surface reaction SiHCl3* → SiHCl2* + Cl* over NiSi(111) (Ni/Si termination) at an iPr-dad coverage of 0.6 per nm², 1.54 nm² cell, iPr-dad: 1,4-diisopropyl-1,4-diazabutadiene / harmonic transition-state theory on r2SCAN+rVV10//rev-vdW-DF2 (remark: the same calculation in rev-vdW-DF2 missed its lab check on clean surfaces' barriers; the path may rise further; only an estimate, as no saddle converged) / log10 k_fwd (s⁻¹) at 200 °C 9.8 / log10 k_fwd (s⁻¹) at 300 °C 10.1 / log10 k_fwd (s⁻¹) at 400 °C 10.4 / log10 of the reverse reaction rate per site in s⁻¹ at unit coverages and 300 °C -4.6